First-principles data

At the SevenNet-l3i5 (machine-learned potential) level, Ti5PdSb2 (I4/mcm) shows an enthalpy of formation of -0.50 eV/atom.
At the r²SCAN+rVV10 level, neutral F<sub>i</sub> in tetragonal BaCaTa<sub>2</sub>O<sub>6</sub> (P4/mmm) (30-atom cell, chemical potentials of the pure elements) shows a formation energy E<sub>f</sub> of -2.30 eV.
At the MEAM (force field) level, the (010) facet of monoclinic CoCu<sub>3</sub> (C2/m) (3.7 Å thick layer) shows a surface energy per unit area of 1.52 J/m^2.
At the r²SCAN+D3(BJ) level, Nb<sub>Ta</sub> in monoclinic TaSnS<sub>4</sub> (P2<sub>1</sub>/m) (substituted fraction x = 1/4) shows a lattice parameter a of 5.858 Å, a unit cell dimension b of 3.517 Å, a lattice parameter c of 12.44 Å, a ⟨d<sub>NN</sub>⟩ (dopant site, 6-fold coordination) of 2.508 Å and a change in average atomic volume of 0.063 %.